DFT results

transition-state theory with Eckart tunneling on PW6B95-D3(BJ)//ωB97X-D3(BJ) gives the gas-phase reaction Hf(CH3)2Cp2 + Si(OH)(OSiH3)3 → Hf(CH3)Cp2(OH) + Si(CH3)(OSiH3)3 (second reactant: a molecular model of a lone silanol; surface modeled: silica) (remark: not checked against measurements) a log₁₀ of the second-order rate constant (cm³ molecule⁻¹ s⁻¹) in the infinite-pressure limit at 100 °C of -25.3, a log₁₀ of the second-order rate constant (cm³ molecule⁻¹ s⁻¹) in the infinite-pressure limit at 200 °C of -24.1, a log₁₀ of the second-order rate constant (cm³ molecule⁻¹ s⁻¹) in the infinite-pressure limit at 300 °C of -23.2 and a log₁₀ of the second-order rate constant (cm³ molecule⁻¹ s⁻¹) in the infinite-pressure limit at 400 °C of -22.6. DFT (r2SCAN) gives Al on Y's site paired with one Y vacancy in YAl₂ (space group No. 227) (remark: this method missed its lab check on diffusion in compounds) an activation energy for migration of 1.56 eV and an activation enthalpy of diffusion, ΔH_f + ΔH_m, at stoichiometry and 300 °C of 5.09 eV. hybrid DFT (HSE06) predicts that a Si dangling bond (backed by three N) near the interface of SiO2 on Si3N4 (model 2) (5.4 Å into the amorphous Si3N4 from interface 1) (remark: one site in one model) has a total spin magnetisation in charge state 0 of 1 μB, a length of the shortest bond formed by the Si atom, with N, charge state 0 of 1.704 Å, an IAO atomic charge of Si for the defect in charge state 0 of 1.12 e and a maximum Hirshfeld spin moment on a single atom (Si), charge state 0 of 0.56 μB. PBEsol ΔSCF on r2SCAN+rVV10 geometries gives a Ti atom (in C9H21O3Ti; bonded to 3 O, and to 3 O of the surface) of the adsorbed product of the step O-H* + Ti(OiPr)4 → O-Ti(OiPr)3* + iPrOH on hydroxylated α-Al₂O₃ (0001) facet with bridge-bonded OH at a surface concentration of 15.3/nm² (coverage 0.73 per nm²) (remark: not checked against measurements; the product may have lower forms; less sure for a transition metal in a compound) a core-level Ti 2p3/2 binding-energy shift (relative to Ti bonded to 4 O in gaseous Ti(OiPr)4) of -1.04 eV. r2SCAN+rVV10 predicts that a (2̄01)-oriented freestanding β-Ga₂O₃ (C2/m) film 6 cation layers thick (indexed on a 12.2 × 3.0 × 5.8 Å cell, at -2% biaxial strain, bare) (remark: not checked against measurements) has a bulk in-plane stress parallel to the 2.98 Å cell axis at the film's strain (negative if compressive) of -8.33 GPa, a normal stress in the film plane at 90° to the 2.98 Å cell edge for bulk material under identical strain (compression negative) of -5.81 GPa, an in-plane shear stress along the 2.98 Å cell axis (absolute value, bulk reference at the same strain) of 0.01 GPa, a surface stress component parallel to the 2.98 Å lattice vector (positive = tensile) of -2.76 N/m, a surface stress component perpendicular to the 2.98 Å axis (positive in tension) of -3.08 N/m and a magnitude of the surface shear stress along the 2.98 Å cell edge of 0.01 N/m. ωB97M-V//PBE0-D3(BJ) gives the gas-phase reaction Al(iPr-amd)I2 → AlHI2 + CH3CH(CH3)NC(CH3)NC(CH3)CH3 (iPr-amd: N,N'-diisopropylacetamidinate) (remark: not checked against measurements) a heat of reaction, ΔH, at 298 K of 315.6 kJ/mol. HISS + transition-state theory with r2SCAN prefactors predicts that interstitial H in amorphous In-Ga-O with an In/Ga atomic ratio of 2/1 (180-atom sample no. 7) (remark: a learned potential made the glass; the activation energy is too high, to judge by measurements) has an activation energy of diffusion for the defect in the +1 charge state, 100–400 °C of 1.68 eV and a log10 of the Arrhenius prefactor of the diffusivity in cm²/s for charge +1 between 100 and 400 °C of -0.2. r2SCAN + transition-state theory predicts that oxygen vacancy (V_O) in amorphous indium gallium zinc oxide with In:Ga:Zn = 1:2:1 (mean over sites) (remark: a learned potential made the glass; not checked against measurements) has a common logarithm of the vacancy jump frequency in s⁻¹ over the lowest barrier, charge state +2, at 100 °C of 5.4, a common logarithm of the vacancy jump frequency in s⁻¹ over the lowest barrier, charge state +2, at 250 °C of 7.5 and a common logarithm of the vacancy jump frequency in s⁻¹ over the lowest barrier, charge state +2, at 400 °C of 8.7. ωB97M-V//ωB97X-D3(BJ) predicts that the gas-phase dissociation HfCl2Br⁻ → HfClBr + Cl⁻ (remark: not checked against measurements; spin-contaminated) has a 0 K dissociation energy of 2.81 eV. B2GP-PLYP-D3(BJ)//ωB97X-D3(BJ) gives the gas-phase ion-pair formation e⁻ + Te(SiMe3)F → TeF⁻ + SiMe3⁺ + e⁻ (remark: not checked against measurements) a thermochemical onset at 0 K of 6.94 eV. binary-encounter-Bethe (BEB) theory on Hartree-Fock orbitals with an ωB97M-V threshold predicts that gaseous pyrrolidine has a σ_max (total electron-impact ionization) of 12.4 Å². HSE06 (relaxed in HSE06) gives V_OH defect (one H inside an O vacancy) in a-In-Ga-Zn-O with In:Ga:Zn = 3:2:1 (mean over sites) (remark: a learned potential made the glass; not checked against measurements; the RPA puts such levels lower in energy; leaves out sites that trap nothing, so probably too deep for the whole film; some of its traps are shallow in r2SCAN, and may ionise in a larger cell) a (+1/-1) thermodynamic transition level below the conduction band edge of -0.71 eV and a thermodynamic transition level ε(+1/-1) measured downwards from the CBM, after any downhill hop in each charge state of -0.78 eV. DFT (r2SCAN) predicts that Sn incorporated on the Zn sublattice in GaInZnO₄ (space group No. 160) (ordered model, charge +2) has a distance of the tin atom from its nominal lattice position of 0.07 Å. scalar-relativistic r2SCAN gives a free pair of neutral rubidium and rhodium atoms (lowest electronic state found, spin-unrestricted) an excess of α over β electrons at an interatomic distance of 1.5 Å of 0.00, an excess of α over β electrons at an interatomic distance of 1.6 Å of 0.00, an excess of α over β electrons at an interatomic distance of 1.8 Å of 0.00 and an excess of α over β electrons at an interatomic distance of 2 Å of 0.00. ωB97X-D3(BJ) gives the gas-phase reaction Hf(MeCp)2(CH3)2 + Si(NH2)4 → Hf(MeCp)2(CH3)(NH2) + Si(CH3)(NH2)3 (second reactant: a molecular model of an amino group; surface modeled: silicon nitride) a length of the silicon–nitrogen bond that reacts in the second reactant of 1.72 Å, a Mayer bond order in reactant 2 of the Si–N bond involved in the reaction of 1.18 and a Hirshfeld charge of the silicon atom in the second reactant of 0.46 e. DFT (PBEsol) predicts that Li/Ti co-substituted wurtzite AlN with cation-site fractions of 2.08% Li and 4.17% Ti (stress-free, one quasi-random Al45Ti2LiN48 cell) (remark: not checked against measurements) has a unit-cell edge length a of 3.126 Å and a c-axis lattice constant of 4.978 Å. r2SCAN-D4//ωB97X-D3(BJ) gives the gas-phase dissociation Cu(PF3) → Cu + PF3 (remark: not checked against measurements) a bond strength (BDE, 0 K) of 0.68 eV. r2SCAN+rVV10//rev-vdW-DF2 gives the reaction Al(CH3)I* → AlI* + CH3* on Mo(110) (remark: this method puts whole depositions too far uphill; an adsorbate has partly split; a pose with a barely broken bond is lower) a reaction energy for separately adsorbed reactants and products of 0.08 eV. PBE0-D3(BJ)//ωB97X-D3(BJ) gives the gas-phase dissociative electron attachment e⁻ + GeI3 → GeI2⁻ + I (remark: not checked against measurements) a thermochemical onset at 0 K of -0.69 eV. rev-vdW-DF2//r2SCAN+rVV10 predicts that ZrCl₄ on low-cristobalite SiO₂(101) with OSiMe3 and OH densities of 2.4 and 2.4 per nm², respectively (coverage 0.61 per nm², intact) (remark: not checked against measurements; distant slab atoms move, so it may depend on the cell's size; one of several forms of this termination) has an E_ads (negative for stable adsorption) of -0.76 eV. HSE06 (partly with r2SCAN force constants) + T-matrix gives O incorporated on the C sublattice in β-SiC (charge +1, 1 unpaired electron) (remark: not checked against measurements; the defect's scattering is probably a little low; a weak resonance can come from the cell's size; leaves out scattering by the defect's spin or reorientation) a resonant frequency of phonon–defect scattering of 4.9 THz. PBEsol on HSE06 geometries gives an O vacancy (charge 0; 2.5 Å into the amorphous SiO2 from the interface; nearest its centre are Si at 1.2 Å, Si at 1.3 Å and O at 2.3 Å) in a stack of SiO₂ film on the Si(001) substrate in model 2 (remark: atoms' shifts narrowly missed their lab check; one small model of the interface) a Si 2p ΔBE due to the defect (initial state, single atom, r = 4.1 Å from the defect centre) of 0.09 eV. PBEsol on r2SCAN+rVV10 geometries predicts that a free-standing (001) film of 2 cation layers cut from polar orthorhombic (Pca21) HfO2 (polar axis c, with 2 × (O replaced by 2 F) on each face per 26 Å² cell, faces named by its polarization as cut) (remark: not checked against measurements; the film left that phase as it relaxed, and what it became depends on the search) has a slab excess energy over the bulk crystal and isolated HF and H₂O at 0 K, divided by the combined area of both faces of -1.345 J/m², an E_form referenced to monoclinic P21/c bulk and free molecular HF and H₂O at 0 K of -1040.2 meV per cation and an electron potential energy in vacuum outside the positive polar surface minus that outside the negative one of 0.00 eV. r2SCAN+rVV10 gives a gain peak (mostly the Si-H stretch of SiH bonded to Ge and two Si) in the infrared difference spectrum (after less before, reacting groups only, field normal to the surface, 20 cm-1 line width) of the step SiH2* → SiH* + H* (bridging neighbouring atoms of two dimers in one row (Si and Ge)) on slab of Si(001) with an otherwise unterminated 2×1 surface (2.4 nm² cell) (remark: the product may have lower forms) a harmonic frequency of 2086 1/cm. ωB97M-V/SMD//B3LYP-D4 with no outer waters gives the reaction of [Hf(OH)₆]²⁻ with C₂H₂O₄ in water to give [Hf(C₂O₄)(OH)₄]²⁻ plus 2 H₂O (ligand, in any protonation state: oxalate) (remark: not checked against measurements, and ωB97M-V/SMD's mean absolute error on binding constants is 8.1 log units) a log10 equilibrium constant (25 °C) of 26.4 and a standard Gibbs energy of reaction (Δ_rG°) at 25 °C of -150.7 kJ/mol. HISS gives nitrogen substituting for oxygen in amorphous indium gallium zinc oxide (In:Ga:Zn = 1:3:2) (at an O site originally bonded to Ga at 1.89 Å, Zn at 1.99 Å, Zn at 1.99 Å, Zn at 2.00 Å, Fermi level at the conduction band minimum, against ½N2 and ½O2) (remark: a learned potential made the glass; not checked against measurements, and a related check on crystals missed; a single hole may be bound too weakly; one site in one model) a defect formation energy E^f[X^q] for q = 0 of 5.24 eV. ωB97M-V without VV10//ωB97X-D3(BJ) predicts that gaseous SF5Cl (name: chloropentafluorosulfur) has a permanent electric dipole moment of 0.57 D. DFT (PBEsol) predicts that S grain-boundary diffusion in fcc Ag along the Σ5 (210)[001] symmetric tilt boundary (remark: the same calculation in r2SCAN missed its lab check; may depend on the cell's width) has a relative energy of the substitutional S–vacancy pair on Ag sites, referenced to the most stable S state there of 0.12 eV. DD-r2SCAN predicts that a substitutional Se atom in cubic diamond (C) (in its lowest form at each charge) has a (+1/0) thermodynamic transition level above the valence band edge of 4.10 eV, a pressure coefficient of the (+1/0) transition level relative to the valence band maximum of 6 meV/GPa and a ∂(E_CBM − ε(+1/0))/∂P of 0 meV/GPa. ωB97M-V//ωB97X-D3(BJ) predicts that an intermediate of the gas-phase reaction Si(OCH3)3(CH2CH2CH3) + cyclo[OSiH2OSiH2OSiH2] → Si(OCH3)2(CH2CH2CH3)(OSiH2OSiH2OSiH2OCH3) (singlet, with both the old and the new bonds; second reactant: a molecular model of a siloxane ring of three Si; surface modeled: silica) (remark: not checked against measurements) has an enthalpy at 298 K with respect to the infinitely separated reactants of 29.0 kJ/mol. RPBE//rev-vdW-DF2 gives CH3CHCH2 adsorbed on Ru(10-15) (remark: the same calculation in rev-vdW-DF2 missed its lab check) an adsorption energy (negative values indicate binding) of -0.93 eV and a formation energy referenced to gas-phase CH₄ and H₂ of 2.10 eV. rev-vdW-DF2 gives CH₃N adsorbate on Al₃Ta(110), Al-terminated a Bader net charge Q_ads of -1.53 e, a work function shift on adsorption at 1 adsorbate per 1.4 nm² of -0.14 eV and a maximum harmonic vibrational wavenumber of the adsorbate of 2942 1/cm.